Simulation summary

Zr(NMe2)4 adsorbed on bare Mo(110), adsorbed as the whole molecule, 0.89 per square nanometre; vdW-DF2; shortest bond from adsorbate N to surface Mo 2.42 Å